Calculations on As substituting for Al at the I1 intrinsic stacking fault on (0001) in hexagonal aluminum nitride (space group P6<sub>3</sub>mc) (charge 0) with PBEsol on r2SCAN geometries (remark: not checked against measurements; a lower structure may be missing) yield a ΔE<sub>seg</sub> (site adjacent to the fault plane, nearest position, negative = segregation favored) of -0.238 eV. Calculations on platinum in an interstitial position in 4H-silicon carbide (net spin 0 μB at charge 0 and 1 μB at charge -1) with hybrid DFT (HSE06) (remark: such values missed their lab check) yield a lattice relaxation energy in charge state 0, starting from the relaxed structure of charge state -1 of 0.74 eV, a Huang-Rhys parameter for charge state 0, from the relaxed geometry of charge state -1 of 24, an effective mode energy in charge state 0, one-dimensional 0/-1 configuration coordinate of 28 meV, an effective mode energy in charge state -1, one-dimensional 0/-1 configuration coordinate of 29 meV and a full width at half maximum of the emission band at 0 K for hole capture at charge -1 of 0.38 eV. Calculations on the reaction O-ZnEt* + H2O → O-Zn(OH)* + C2H6 (co-reactant's ligand exchange; following O-H* + ZnEt2 → O-ZnEt* + C2H6; the grafted Zn is bonded to one O and one OH of the surface) on hydroxylated wurtzite ZnO(0001) (5.6 bridging OH nm⁻²) (1.08 nm² cell) with HSE06-D3(BJ)//r2SCAN+rVV10 (remark: r2SCAN+rVV10 missed its lab check on barriers; the barrier may be largely the molecule's release from another site; the polar slab has an unscreened field) yield a barrier height referenced to the adsorbed state of 1.13 eV, a saddle-point energy relative to the separated reactants of -0.06 eV and an E<sub>a</sub>,rev (from adsorbed products) of 1.19 eV. Calculations on one NH3 molecule in porous organosilica glass (SiCOH) with Me/Si = 2/3 (simulation cell: Si<sub>27</sub>C<sub>18</sub>O<sub>45</sub>H<sub>54</sub>) (at one cell's lowest site, centred 2.47 Å from the nearest atom of the undisturbed glass, closest contact H to O 2.39 Å) with PBE0-D3(BJ) on r2SCAN+rVV10 geometries (remark: not checked against measurements; the glass is a bond-switching model) yield an insertion energy (from the gas phase, negative when bound) of -0.36 eV. Calculations on H interstitial at the (111) coherent twin boundary in cubic gallium(III) phosphide (space group F-43m) (a rotation twin, charge +1, relative to its lowest site in the bulk on the polar fault's lower-energy side) with PBEsol on rescaled r2SCAN geometries (VASP) (remark: not checked against measurements; uncertain by about 0.005 eV from the potential step across the fault) yield a relative energy of the site coordinated by 1 P, 0.1 Å from the fault centre towards the cation-terminated face of -0.044 eV. With rev-vdW-DF2, we obtain for H(ads) on Rh(111) with an existing NH coverage of 6.0 nm⁻² (1.01 nm² cell) a shortest H–Rh bond length between adsorbate and surface of 1.84 Å. Calculations on gaseous ReO3 (name: rhenium trioxide) with PBE0-D3(BJ)//ωB97X-D3(BJ) yield a first vertical ionization energy of 11.28 eV. Calculations on an H atom (of a hydroxyl; nearest O at 0.984 and 1.85 Å; its O has Ga at 1.85 Å (which has 4 O), In at 2.36 Å (4 O), In at 2.44 Å (5 O)) at interstitial H (charge -1; as a hydroxyl; nearest metals Ga at 2.4 Å, In at 2.7 Å, In at 2.8 Å, Zn at 3.0 Å and In at 3.0 Å) in amorphous In-Ga-Zn oxide (In:Ga:Zn = 1:1:2) with HSE06 on r2SCAN geometries (remark: such values missed their lab check, which had only other elements; a learned potential made the glass; it may ionize in a larger cell; metals trap two of the electrons, and in HSE06 such forms are almost never as stable as charge +1; includes a lasting rearrangement of the glass) yield a ²H quadrupole coupling C_Q (eQV_zz/h) of 0.241 MHz and a η (EFG) of 0.08. Calculations on the reaction 1/2 N2(g) → N(surface) on N-covered RuAl(110) at a coverage of 12.0 N atoms/nm², starting from the clean surface (1.00 nm² cell) with RPBE//r2SCAN+rVV10 (remark: r2SCAN+rVV10 missed its lab check; a rebuilt layer, which a real surface needn't reach; r2SCAN+rVV10's magnetism here may be an artefact) yield a coverage-averaged reaction energy, 0 → this coverage of 0.08 eV and an average ΔE of reaction over the coverage range from 8.0 per nm² to the present coverage of 0.05 eV. With ωB97M-V//ωB97X-D3(BJ), we obtain for the gas-phase dissociative ionization e⁻ + MoCl4(OEt) → MoCl4⁺ + OEt + 2 e⁻ (remark: not checked against measurements; a structure keeps a stray imaginary mode) a 0 K thermochemical limit for the reaction of 11.14 eV. With RPBE//r2SCAN+rVV10, we obtain for the reaction Br* + H* → HBr (ligand's removal by adsorbed hydrogen; following HBr → Br* + H*) on bare Ru(0001) (1.01 nm² cell) (remark: not checked against measurements) a reaction barrier of 2.05 eV, a reverse activation energy from an intermediate of 0.13 eV and an overall barrier height, largest energy difference between any state and a later, higher one, counting desorption of 2.05 eV. Calculations on the complex formation step C<sub>6</sub>H<sub>5</sub>N<sub>3</sub> + [Ru(H<sub>2</sub>O)<sub>6</sub>]³⁺ ⇌ [Ru(C<sub>6</sub>H<sub>5</sub>N<sub>3</sub>)(H<sub>2</sub>O)<sub>5</sub>]³⁺ + H<sub>2</sub>O in aqueous medium (ligand, in any protonation state: benzotriazole) with LC-ωPBE-D3(BJ)/SMD//B3LYP-D4 with no outer waters (remark: the same calculation in ωB97M-V/SMD missed its lab check; the method's mean absolute error on like measurements is 8.8 log units) yield a log₁₀ K<sub>bind</sub> (25 °C) of 7.9. With HSE06-D3(BJ)//r2SCAN+rVV10, we obtain for the reaction O-H* + Ru(tmm)(CO)3 → O-Ru(CO)3(tmm·H)* (Ru(tmm)(CO)3 = tricarbonyl(trimethylenemethane)ruthenium) at a full inhibitor layer of bis(dimethylamino)dimethylsilane (bound by SiMe2(NMe2)2 + H* → SiC4H12N* + C2H7N; 2.0 per nm²) on β-Si3N4(0001) with 6.0 OH and 6.0 NH per nm² (1.50 nm² cell) (remark: not checked against measurements; a structure isn't fully relaxed; from a constrained structure, not a true saddle; the slab has a lower form) an E<sub>TS</sub> − E(separated reactants) of 3.82 eV, a surface reaction barrier starting from the adsorbed state of 4.28 eV and a shift of the transition-state energy by the inhibitor, inhibited less uninhibited surface, each at its best site of 3.00 eV. Calculations on the reaction Hf(NMe2)4 → HfC8H24N4(H)* (in which the surface's O-H bond parts, with what it took from the surface in brackets; Hf(NMe2)4 = tetrakis(dimethylamido)hafnium) at a full inhibitor layer of benzenethiol (bound by PhSH + OH* → C6H5S* + H2O; 4.2 per nm²) on a-HfO<sub>2</sub> with an OH site density of 6.7 sites/nm² (1.19 nm² cell, gas at 10 Pa) with transition-state theory on optB88-vdW//r2SCAN+rVV10 (remark: not checked against measurements; a product has no bond to the surface, and might desorb; an unconfirmed saddle; one patch of a glass that a learned potential made; other bonds change too; with estimated vibrations) yield a common logarithm of the rate coefficient for the reverse process (per second) at 250 °C of -1.8. Calculations on one Xe atom in a-SiN:H ([H] = 20 at.%, cell composition Si<sub>44</sub>N<sub>62</sub>H<sub>26</sub>) (at one cell's lowest site, centred 0.73 Å from the nearest atom of the undisturbed glass, closest contact Xe to H 2.42 Å) with rev-vdW-DF2 on r2SCAN+rVV10 geometries (remark: not checked against measurements; the glass is a bond-switching model; counted from a lower form of the glass) yield an insertion energy (from the gas phase, negative when bound) of 0.84 eV. With rev-vdW-DF2, we obtain for Zn(C<sub>2</sub>H<sub>5</sub>)_ads on cobalt (0001) a shortest Zn–Co bond length between adsorbate and surface of 2.53 Å, a r(Zn–C) within the adsorbate of 1.97 Å, a r(C–H) within the adsorbate of 1.10 Å and a C–C bond length in the adsorbate of 1.53 Å. With hybrid DFT (HSE06), we obtain for wurtzite-phase Zn<sub>0.67</sub>Mg<sub>0.33</sub>O in which selenium occupies 2.08% of the anion positions (stress-free, one quasi-random Zn32Mg16O47Se cell) (remark: not checked against measurements) an ε<sub>11</sub>^S (static, ⊥ c) of 7.21 and a static dielectric tensor component ε<sub>33</sub> at fixed strain of 8.30. Calculations on chromium adatom on free-standing monolayer hexagonal BN with rev-vdW-DF2 (remark: not checked against measurements) yield a formation energy for charge state q = 0, with μ_Cr from body-centered cubic Cr of 4.09 eV. With LDA on r2SCAN+rVV10 geometries, we obtain for an M-phase (P21/c) Hf<sub>0.5</sub>Zr<sub>0.5</sub>O<sub>2</sub> (-111) film with 2 layers of metal ions and vacuum on both sides (Hf and Zr in alternate planes, with 4 H2O taken up on each face per 44 Å² cell) (remark: not checked against measurements; some molecules are loosely bound and turn easily; sensitive to the arrangement of H) a magnitude of the vacuum potential step across the slab of 0.01 eV. Calculations on an O atom (bonded to 3 Ga; 3.26 Å from the defect) at interstitial H (charge -1; as H on metal; nearest metals In at 1.9 Å, In at 1.9 Å, Ga at 2.7 Å, Ga at 2.8 Å and Ga at 3.3 Å) in amorphous In-Ga oxide (In:Ga = 1:2) with HSE06 on r2SCAN geometries (remark: such values missed their lab check; a learned potential made the glass; usually not the lowest form at this charge) yield a ¹⁷O NMR quadrupolar coupling parameter C_Q of 6.93 MHz. With DFT-PBEsol, we obtain for wurtzite GaN with B on 16.7% of the cation sites ((0001) film at +3% biaxial strain, one quasi-random Ga40B8N48 cell) (remark: not checked against measurements) a longitudinal sound velocity v<sub>33</sub>^D of 8.18 km s⁻¹. With DFT (r2SCAN), we obtain for an O atom (bonded to 2 In, 1 Ga and 1 Zn; 3.82 Å from the defect) at interstitial H (charge -1; as a hydroxyl; nearest metals Zn at 2.6 Å, In at 2.7 Å, In at 2.7 Å, Zn at 2.9 Å and In at 2.9 Å) in amorphous oxide with a metal composition of In:Ga:Zn = 2:1:2 (remark: such values missed their lab check; a learned potential made the glass; it may ionize in a larger cell; metals trap two of the electrons, and in HSE06 such forms are almost never as stable as charge +1) a ¹⁷O NMR quadrupolar coupling parameter C_Q of -1.68 MHz and a η (EFG) of 0.23. Calculations on rock-salt MgO with 4 Be for Mg in 16 formula units (one quasi-random cell, (001) film at +1% biaxial strain, space group P1, pseudocubic axes a ≤ b) with DFT-PBEsol (remark: the same calculation in PBEsol on the r2SCAN+rVV10 structure missed its lab check) yield an electronic contribution to the permittivity along a of 3.20, a high-frequency dielectric constant along b of 3.21 and an ε^∞_cc of 3.18. With optB88-vdW//r2SCAN+rVV10, we obtain for the reaction Ti(NMe2)4 → Ti(NMe2)3* + NMe2* (Ti(NMe2)4 = tetrakis(dimethylamido)titanium) on bare molybdenum(110) (1.12 nm² cell) (remark: not checked against measurements) a reaction energy from the separated reactants to the adsorbed products of -2.74 eV.